| crystal | symmetry | system | method | ionization energy [eV] |
|---|---|---|---|---|
| Li2O | P42/mnm | (110) slab, 9.1 Å slab | HSE06 | 4.1 |
| NaP | - | (001)-oriented slab, thickness ≈ 10 Å, Li substituted for the outermost Na | vdW-DF | 3.6 |